Calculated properties

SCAN gives HNiO2 in Cmcm a DOS near E_F (about ±0.2 eV) of 0.245 states/eV per atom.

PBE gives Sn2Ga2Pd3 in Cm a DOS near E_F (about ±0.2 eV) of 0.418 states/eV per atom.

PBEsol gives ZrZn2Ga in P4/mmm a DOS near E_F (about ±0.2 eV) of 0.311 states/eV per atom, an average Fermi velocity of 6.312 10⁵ m/s, a G_VRH of 74.14 GPa, an E_Hill of 183.1 GPa, a C11 of 199.8 GPa and a C12 of 83.64 GPa.

LDA (VWN) predicts that ReSSe in R3m has a DOS near E_F (about ±0.2 eV) of 0.676 states/eV per atom and an average Fermi velocity of 3.606 10⁵ m/s.

PBE gives PtAgCuAl in Pmmm a DOS near E_F (about ±0.2 eV) of 0.374 states/eV per atom and an average Fermi velocity of 7.055 10⁵ m/s.

PBEsol predicts that a sheet of Nb2Pt2S4Te3Se has a DOS near E_F (about ±0.2 eV) of 0.576 states/eV per atom.

PBEsol gives Sn2AuPd5 in Amm2 (pressurized to 8 GPa) a DOS near E_F (about ±0.2 eV) of 0.350 states/eV per atom.

revPBE predicts that Ni3Zn4 in C2/m has a DOS near E_F (about ±0.2 eV) of 0.522 states/eV per atom.

MS2 gives VMoGeSi3 in Amm2 (at 4.5 GPa) a DOS near E_F (about ±0.2 eV) of 0.352 states/eV per atom.

PBE gives RuTiSr2O6 in I4/m ((001)-plane biaxial strain: +0.5%) a DOS near E_F (about ±0.2 eV) of 0.248 states/eV per atom, a degree of spin polarisation around E_F of -80.40 %, a highest spin magnetic moment among all atomic sites of 1.373 Bohr magnetons, a strain energy per atom of 0.487 meV/atom and an average of the two in-plane principal stresses (tension taken as positive) of 1.523 GPa.

PBEsol gives NiCo3Mn in R3m a DOS near E_F (about ±0.2 eV) of 1.327 states/eV per atom, a degree of spin polarisation around E_F of -24.18 % and a highest spin magnetic moment among all atomic sites of 1.561 Bohr magnetons.

r2SCAN predicts that Ni3S2 in R32 ((11-20)-plane biaxial strain: +3.6%) has a DOS near E_F (about ±0.2 eV) of 0.470 states/eV per atom.

LDA gives B2 YZn in Pm-3m a DOS near E_F (about ±0.2 eV) of 1.177 states/eV per atom and an average Fermi velocity of 2.903 10⁵ m/s.

PBE predicts that MnCoPt3Pd3 in P-4m2 (-3.6% uniaxial strain along [001]) has a DOS near E_F (about ±0.2 eV) of 1.169 states/eV per atom, a degree of spin polarisation around E_F of -28.09 %, a highest spin magnetic moment among all atomic sites of 3.842 Bohr magnetons, a strain energy per atom of 7.615 meV/atom and a uniaxial stress (tension positive) of -4.393 GPa.

LDA predicts that InCu3 in P-3m1 (pressurized to 2 GPa) (remark: doubtful) has a DOS near E_F (about ±0.2 eV) of 0.306 states/eV per atom.

PBEsol gives FeSb2 in I4/mcm (under uniaxial strain of +1% in the [001] direction, other dimensions fixed) a DOS near E_F (about ±0.2 eV) of 0.849 states/eV per atom, a highest spin magnetic moment among all atomic sites of 1.532 Bohr magnetons, a strain energy per atom of 1.030 meV/atom and a uniaxial stress (tension positive) of 1.680 GPa.